DFT results

compound  system  theory  remark  core-level Zr 3d5/2 binding-energy shift (relative to the substrate's own line) [eV]  final-state (screening) part of the Zr 3d5/2 shift (relative to the substrate's own line) [eV]
hydroxylated monoclinic ZrO2(-111), with 4.5 bridging OH per nm²  surface Zr atom (bonded to 6 O; 1.3 Å below the adsorbate-free surface's top heavy atom) beside intact adsorbed GaMe3, coverage 0.75 per nm²  r²SCAN ΔSCF on r²SCAN+rVV10 geometries  its lab check passed, but had no case like this; a bond of the surface opens; less sure, as electrons probably drifted into a level that the hole pulls down; less sure for a transition metal in a compound  0.36  0.04